r2SCAN+rVV10 shifted to the HSE06 gap gives monoclinic C12H8Cl2MnN4 [P21/c] a 589 nm refractive index along an indicatrix axis inclined at 19° to a of 1.60, a n (E ∥ b, λ = 589 nm) of 1.83 and an index of refraction at 589 nm for light polarized 19° from the c-axis of 2.03.

r2SCAN+U+rVV10 shifted to the HSE06 gap gives monoclinic C6H10CoO6 [C2/c] a n (E ∥ c, λ = 589 nm) of 1.63, a n (E ∥ b, λ = 589 nm) of 1.66 and a refractive index at 589 nm normal to the bc plane of 1.84.

r2SCAN+U shifted to the HSE06 gap predicts that Ga2CrSbO8 [Cmmm] has an a-axis refractive index at 589 nm of 4.03, a n (E ∥ b, λ = 589 nm) of 2.84 and a n (E ∥ c, λ = 589 nm) of 3.43.

r2SCAN+rVV10 shifted to the HSE06 gap predicts that (H3O)(HF)F [P21/c] has a refractive index at 589 nm normal to the bc plane of 1.36, a n (E ∥ b, λ = 589 nm) of 1.38 and a n (E ∥ c, λ = 589 nm) of 1.40.